Li2CuIn2 (R-3m), (01-15) surface; r²SCAN; work function Φ: 4.0 eV
(10$\bar{1}$1) PtB surface (R$\bar{3}$m); r²SCAN; work function Φ: 5.1 eV
(01$\bar{1}$2) ordered Hf$_{0.75}$Zr$_{2.25}$O surface (R32); r²SCAN; work function Φ: 3.1 eV
(110) Al$_5$Cu$_{24}$ surface (I$\bar{4}$3m); r²SCAN; work function Φ: 4.6 eV
Ta3Al2Si4 (C2), (001) surface; r²SCAN; work function Φ: 4.1 eV
SrGa5 (P6/mmm), (11-22) surface; r2SCAN+rVV10; work function Φ: 3.9 eV
(21$\bar{3}$1) Zn$_3$Cu$_2$Ba surface (P6/mmm); r2SCAN+rVV10; work function Φ: 3.0 eV
(231) Al$_4$Si surface (I4/m); r²SCAN; work function Φ: 4.2 eV
(21$\bar{3}$0) Au$_3$BaLi$_2$ surface (P6/mmm); r2SCAN+rVV10; work function Φ: 2.9 eV
TiZn2Ga (P4/mmm), (212) surface; r²SCAN; work function Φ: 4.2 eV
(10$\bar{1}$7) Al$_2$CoFe$_4$ surface (R$\bar{3}$m); r²SCAN; work function Φ: 4.7 eV
(110) Al$_2$PdRu surface (P4/mmm); r²SCAN; work function Φ: 4.8 eV
PbSc2O2 (I4/mmm), (103) surface; r²SCAN; work function Φ: 3.7 eV
tetragonal Mn$_{2}$Si$_{2}$Sm (I4/mmm), (103) facet; r²SCAN; work function Φ: 3.8 eV
(102) NbHfB$_4$ surface (Immm); r2SCAN+rVV10; work function Φ: 4.1 eV
(001) Ba$_3$O surface (Cmme); LDA; work function Φ: 2.5 eV
(103) Zn$_5$Cu$_2$Ru surface (I4/mmm); r²SCAN; work function Φ: 4.1 eV
(111) IrMo$_3$ surface (Pm$\bar{3}$n); GGA-PBEsol; work function Φ: 4.4 eV
(001) Pb$_5$Co$_3$Ge surface (C2/m); r²SCAN; work function Φ: 3.9 eV
(10$\bar{2}$) Cd$_4$Ag$_5$Li surface (P$\bar{1}$); r²SCAN; work function Φ: 4.3 eV
(10$\bar{1}$) Ta$_2$ScC$_3$ surface (C2/m); r²SCAN; work function Φ: 3.6 eV
(20$\bar{1}$) Ni$_8$Si$_2$P surface (C2/m), spin polarization neglected; r²SCAN; work function Φ: 4.9 eV
Sc2GaTe (P63/mmc), (10-11) surface; LDA; work function Φ: 3.9 eV
(0001) Al$_2$LaGe$_2$ surface (P$\bar{3}$m1); r²SCAN; work function Φ: 4.3 eV
(100) Zr$_5$Ge$_4$ surface (P2$_1$/c); r²SCAN; work function Φ: 4.8 eV
(11$\bar{2}$0) Al$_3$Mn$_4$Ti$_2$ surface (P$\bar{3}$m1); r²SCAN; work function Φ: 4.2 eV
(20$\bar{2}$5) AlIr$_3$Pr$_2$ surface (R$\bar{3}$m); r²SCAN; work function Φ: 3.4 eV
(112) Cu$_2$RhHf surface (I4/mmm); r²SCAN; work function Φ: 4.5 eV
(0001) SnZnCa surface (P6$_3$/mmc); r²SCAN; work function Φ: 2.0 eV
(210) B2 ThTe surface; r2SCAN+rVV10; work function Φ: 3.4 eV
(100) CdAgSb surface (F$\bar{4}$3m); r²SCAN; work function Φ: 4.7 eV
(103) Bi$_2$Au$_2$Cs surface (P2$_1$/m); r2SCAN+rVV10; work function Φ: 3.5 eV